Computed values

spinel magnesium scandium sulfide; DFT-r2SCAN; average self-force constant of Mg 99 N/m; average self-force constant of Sc 138 N/m; average self-force constant of S 121 N/m
O5PSb [#15]; DFT-r2SCAN; average self-force constant of Sb 618 N/m; average self-force constant of P 1005 N/m; average self-force constant of O 349 N/m
gold(I) fluoride [#62]; r2SCAN+rVV10; average self-force constant of Au 264 N/m; average self-force constant of F 102 N/m
yttrium indium selenide YInSe2 [#160]; r2SCAN+rVV10; average self-force constant of Y 118 N/m; average self-force constant of In 18 N/m; average self-force constant of Se 79 N/m
CaSeSrTe [#160]; r2SCAN+rVV10; average self-force constant of Sr 75 N/m; average self-force constant of Ca 66 N/m; average self-force constant of Te 80 N/m; average self-force constant of Se 70 N/m
Ba2Mg17 [R-3m]; DFT-r2SCAN; average self-force constant of Ba 50 N/m; average self-force constant of Mg 47 N/m
BaCrO7P2 [#2]; r2SCAN+U; average self-force constant of Ba 92 N/m; average self-force constant of Cr 211 N/m; average self-force constant of P 1011 N/m; average self-force constant of O 350 N/m
Ge2KO9V3 [#194]; r2SCAN+U; average self-force constant of K 33 N/m; average self-force constant of Ge 557 N/m; average self-force constant of V 319 N/m; average self-force constant of O 247 N/m
IrAsTe [P213]; DFT-r2SCAN; average self-force constant of Ir 273 N/m; average self-force constant of As 214 N/m; average self-force constant of Te 232 N/m
In2SiTe [#122]; r2SCAN+rVV10; average self-force constant of In 112 N/m; average self-force constant of Si 162 N/m; average self-force constant of Te 92 N/m
Al2SnO4F2 [Pnma]; DFT-r2SCAN; average self-force constant of Al 326 N/m; average self-force constant of Sn 519 N/m; average self-force constant of O 302 N/m; average self-force constant of F 131 N/m
magnesium nickel fluoride MgNiF5 [#14]; r2SCAN+U; average self-force constant of Mg 152 N/m; average self-force constant of Ni 509 N/m; average self-force constant of F 145 N/m